DFT results

## Sr3PtZn3 (C2/m)
r²SCAN results
Fermi-level DOS including spin-orbit effects: 0.63 per eV per atom

## YSnBi2 (#123)
r2SCAN+rVV10 results
Fermi-level DOS including spin-orbit effects: 0.48 per eV per atom

## Lu2RhIr (#225)
r²SCAN results
Fermi-level DOS including spin-orbit effects: 0.28 per eV per atom
atomization energy per atom with SOC: 6.04 eV atom⁻¹

## GdTl3 (#221)
r²SCAN results
Fermi-level DOS including spin-orbit effects: 0.60 per eV per atom